r2SCAN meta-GGA run on monoclinic Hg2BeTe3 (mercury beryllium telluride) (space group Cc, No. 9), temperature: 300 finished: r2SCAN Boltzmann-transport lattice thermal conductivity κl along the best-conducting direction at 300 K = 0.85 W/(m·K), directionally averaged lattice thermal conductivity κl at 300 K for a monoisotopic composition (Peierls–Boltzmann equation, r2SCAN) = 0.75 W/(m·K), relative weight of four-phonon processes in the scattering of heat-conducting phonons at 300 K (r2SCAN Boltzmann transport) = 30.9 %, thermal-conductivity-weighted median phonon mean free path at 300 K from r2SCAN BTE calculations = 73.9 nm, lattice thermal conductivity κa at 300 K from r2SCAN BTE calculations = 0.72 W/(m·K), BTE-calculated b-direction phonon thermal conductivity κph at 300 K in r2SCAN = 0.71 W/(m·K)